Pb<sub>3</sub>Zn<sub>4</sub>S<sub>5</sub>Se<sub>2</sub> (space group No. 160)
functional: r2SCAN
electron effective mass m*: 0.85 m_e

gallium(III) sulfide (space group No. 109), under uniaxial strain of -2% in the [001] direction
functional: PBEsol
electron effective mass m*: 0.28 m_e

strontium hafnium sulfide (space group No. 63)
functional: EV93
electron effective mass m*: 0.37 m_e

chrysene (C<sub>18</sub>H<sub>12</sub>), at 1.5 gigapascals
functional: HSE06+D3
electron effective mass m*: 1.04 m_e

CaPb<sub>2</sub>Zr<sub>3</sub>O<sub>9</sub> (space group No. 65), at 4.5 gigapascals
functional: PBEsol
electron effective mass m*: 0.57 m_e

K<sub>2</sub>MnCl<sub>4</sub>Br<sub>2</sub> (space group No. 139), +2.4% uniaxial deformation along [001], cell otherwise fixed
functional: PBEsol
electron effective mass m*: 0.70 m_e

ReVMo$_2$S$_8$ (space group Imm2, no. 44), (010) plane strained biaxially by +2.4%, remaining dimensions unchanged
functional: optB88-vdW
remark: doubtful: the gap is so narrow that the bands may be inverted
electron effective mass m*: 0.77 m_e

In2TeSe (space group P3m1), P3m1 order with 17% unlike pairs
functional: r²SCAN+D3(BJ)
electron effective mass m*: 0.10 m_e

cadmium cyanamide (space group No. 166), under biaxial strain of -1.6% in the (0001) plane
functional: PBEsol
electron effective mass m*: 0.70 m_e

MoMnCl<sub>5</sub> (space group No. 15)
functional: PBEsol
remark: doubtful
electron effective mass m*: 1.34 m_e

2H-ScCuO2 (space group P63/mmc)
functional: PBEsol
electron effective mass m*: 1.01 m_e

strontium nickelate (space group No. 186), under biaxial strain of -1.5% in the (11-20) plane
functional: WC
remark: doubtful
electron effective mass m*: 1.44 m_e

Ba2TlNbO6 (space group R-3), +1.6% uniaxial strain along [0001], other dimensions held
functional: PBEsol
electron effective mass m*: 0.36 m_e

ScAlCl<sub>6</sub>, sheet, isotropic in-plane strain of +3%
functional: PBEsol
electron effective mass m*: 1.54 m_e

K2CdSiTe4 (space group Fmm2)
functional: LDA
electron effective mass m*: 0.48 m_e

AgAuZnSiS<sub>4</sub> (space group No. 82), under biaxial strain of +2% in the (001) plane
functional: HSE06
electron effective mass m*: 0.21 m_e

FePb<sub>2</sub>TaO<sub>6</sub> (space group No. 87)
functional: r2SCAN
remark: not the ground state; doubtful
electron effective mass m*: 0.97 m_e

NaAgS (space group Cmme)
functional: PBEsol
electron effective mass m*: 0.37 m_e

Mg<sub>2</sub>PbBe<sub>2</sub>Te<sub>5</sub> (space group No. 160)
functional: PBEsol
electron effective mass m*: 0.76 m_e

InGa<sub>5</sub>Al<sub>2</sub>As<sub>8</sub> (space group No. 5)
functional: GLLB-SC
electron effective mass m*: 0.07 m_e

TeSe<sub>3</sub>O (space group No. 1), at 4 gigapascals
functional: PBEsol
electron effective mass m*: 0.46 m_e

Li<sub>2</sub>InGaSe<sub>4</sub> (space group No. 121)
functional: HSE06
remark: doubtful: it relaxed to a cell whose proportions differ from the given one's by over 8%
electron effective mass m*: 0.23 m_e

ordered HfS<sub>0.2</sub>Se<sub>1.8</sub> (space group No. 156)
functional: r2SCAN
electron effective mass m*: 0.50 m_e

Ba2Si3O8 (space group P21), +1.5% biaxial strain in the (001) plane, other dimensions held
functional: PBEsol+D3(BJ)
electron effective mass m*: 0.44 m_e

IrTaO<sub>4</sub> (space group No. 13)
functional: HSE06
electron effective mass m*: 0.66 m_e

OII-hafnium oxide, +3% biaxial (001) strain at constant perpendicular cell length
functional: PBEsol
electron effective mass m*: 0.97 m_e

silver aluminate (space group No. 194), +2.25% shear deformation between [0001] and [11-20]
functional: r2SCAN
electron effective mass m*: 0.52 m_e

Cd<sub>3</sub>Zn<sub>5</sub>Se<sub>4</sub>Te<sub>4</sub> (space group No. 160)
functional: r2SCAN
electron effective mass m*: 0.10 m_e

carbon dioxide-III (space group No. 64)
functional: HISS
electron effective mass m*: 0.71 m_e

Mg<sub>5</sub>Hg<sub>2</sub>Se<sub>7</sub> (space group No. 160), same cell size and shape as Cd<sub>5</sub>Hg<sub>2</sub>Se<sub>7</sub>
functional: PBEsol
electron effective mass m*: 0.08 m_e

spinel magnesium orthogermanate, at 10 gigapascals
functional: r2SCAN
electron effective mass m*: 0.37 m_e

P<sub>3</sub>Cl<sub>14</sub>Br (space group No. 87), under uniaxial strain of -1% in the [110] direction
functional: HSE06
electron effective mass m*: 0.68 m_e